Calculated properties

r2SCAN on r2SCAN+rVV10 geometries gives a polar o-phase (Pca21) ZrO2 (001) film with 6 layers of metal ions and vacuum on both sides (polar axis c, with 2 NH3 taken up on each face per 27 Å² cell, faces named by its polarization as cut) (remark: not checked against measurements; the film left that phase as it relaxed, and what it became depends on the search) a surface excess energy per unit area relative to the parent crystal and gaseous NH3 at 0 K, averaged over both sides of 0.484 J m⁻² and a formation energy relative to monoclinic P21/c bulk and gas-phase NH3 at 0 K of 184.4 meV per cation.
r2SCAN on r2SCAN+rVV10 geometries gives a polar o-phase (Pca21) Hf0.5Zr0.5O2 (101) film with 8 layers of metal ions and vacuum on both sides (polar axis c, Hf and Zr in alternate planes, with 3 × (O replaced by 2 F) on each face per 37 Å² cell) (remark: not checked against measurements; includes the effect of the field from its faces' net charge; it may have no barrier to the lower form; only metastable) an area-normalized excess energy ΔE/2A (average of both faces, relative to the crystal and free HF and H2O at 0 K) of -1.018 J m⁻² and an excess energy over the bulk monoclinic (P21/c) polymorph and free HF and H2O molecules at 0 K of -237.6 meV per cation.